DFT results

At the HISS level, SnGaAlMgAs₄ (I-4, tetragonal) (under 2 GPa) shows a volume of 24.1 Å³/atom.